First-principles data

With HSE06, we obtain for Cu3Ag2 (R-3m) a lowest optical-branch frequency at the BZ center (negative for an imaginary mode) of 49.24 1/cm.